Calculated properties

hydroxylated m-ZrO2 (-111) facet with 4.5 bridging OH groups per nm², ordered monolayer of the aminosilane C10H17NSi (O-H* + R-SiMe2(NMe2) → O-SiMe2R* + HNMe2, R = phenyl), 2.25 molecules/nm², 1 per cell by optB88-vdW on rev-vdW-DF2 geometries (remark: this kind of calculation missed its lab check; such changes were mostly too negative) -> Φ_coated − Φ_uncoated (step in E_vac at zero band bending) -0.47 eV
pristine (111) facet of Ir, ordered monolayer of the amine C10H6F17N (R-NH2 → RNH2*, R = 1H,1H,2H,2H-perfluorodecyl), 3.14 molecules/nm², 2 per cell by BEEF-vdW on rev-vdW-DF2 geometries (remark: this kind of calculation missed its lab check; such changes were mostly too negative) -> change in work function after coating (Δφ) -1.60 eV